PBEsol predicts that a W$_\text{Co}$ (q = 0) center in monoclinic double perovskite strontium cobalt tungstate (40-atom simulation cell) has an electronic density of states near the Fermi level (within about 0.4 eV) of 0.315 states/eV per atom, a spin polarisation of the electronic states near the Fermi level of -35.18 %, a net μ$_{spin}$ per cell of 8.487 μ_B and a highest spin magnetic moment among all atomic sites of 2.322 μ_B. rSCAN predicts that the (100) surface of SrS$_3$ (strontium trisulfide) in No. 41 (6.7 Å thick film) has a computed bandgap energy of 1.46 eV. r²SCAN+SOC predicts that the (110) surface of intermetallic HfAgCuIn in No. 216 (11.5 Å thick film) (remark: doubtful) has an electronic density of states near the Fermi level (within about 0.2 eV) of 0.473 states/eV per atom. r²SCAN+D3(BJ) gives the (11-20) surface of In2Ga2AsSb3 in P3m1 (11.0 Å film) a computed bandgap energy of 0.90 eV. r²SCAN+SOC predicts that intermetallic Ti$_2$MoGa$_2$ in No. 127 has an electronic density of states near the Fermi level (within about 0.2 eV) of 0.609 states/eV per atom. PBEsol gives the (101) surface of intermetallic Rh$_3$Ni$_4$ in No. 139 (7.8 Å thick film) a total magnetic moment per atom of 0.60 Bohr magnetons per atom. PBEsol gives a V$_\text{Ga}$ (q = 0) center (5-fold site) in intermetallic SrRhGa$_6$ in No. 123 (32-atom simulation cell) an electronic density of states near the Fermi level (within about 0.4 eV) of 0.393 states/eV per atom. HSE06 gives a S$_\text{Cl}$ center (site 3 of 3) in a sheet of Cl3 I1 N1 V1 (5.56% S substitution) (remark: doubtful) an ionisation energy of 7.33 eV. vdW-DF2 predicts that a V$_\text{Se}$ (q = 0) center (next to 1 Ti and 2 Zr) in a sheet of ZrTi$_2$Se$_6$ (zirconium titanium selenide) (27-atom simulation cell) has a work function φ of 5.31 eV. PBEsol gives Fe2CoPdNi2 in C2/m a minimum distance between any two atoms of 2.471 angstrom. r²SCAN+D3(BJ) gives As3 Sb1 Te6 in No. 11 a unit cell dimension a of 12.10 angstrom, a lattice parameter b of 4.081 angstrom and a c of 13.20 angstrom. LDA gives CsLiHgF$_6$ (cesium lithium mercury fluoride) in No. 149 (remark: doubtful: it includes the strain energy of another functional's geometry) a heat of formation of -2.01 eV atom⁻¹. r²SCAN gives Pb3 S1 Sn2 Te4 in No. 44 a hole effective mass m$_h$* harmonically averaged over directions of 0.124 m_e and a median energy of optical transitions of 2.140 eV. PET-OMAD-S (machine-learned potential) gives intermetallic Ca$_2$PdAl$_3$ in No. 194 a single-crystal elastic constant C44 of 50.24 GPa, a Poisson's ratio (Voigt–Reuss–Hill average) of 0.223, an isotropic aggregate V$_P$ of 5.809 km s⁻¹, a transverse wave speed c$_T$ in a polycrystalline solid of 3.470 km s⁻¹ and a Debye temperature (elastic) of 423.5 K. r²SCAN predicts that the (010) surface of As5 P1 Sc6 in No. 12 (11.4 Å thick film) has a nearest-neighbor distance averaged over all atoms of 2.657 angstrom, a slab thickness d between the centres of the outermost atoms of 9.891 angstrom and a minimum distance between any two atoms of 2.546 angstrom. PBEsol gives a (101) film of Sc3CuAl2 (about 12 Å thick ({310} on the underlying cubic axes), with In for the outermost Al) an electronic density of states near the Fermi level (within about 0.2 eV) of 0.692 states/eV per atom.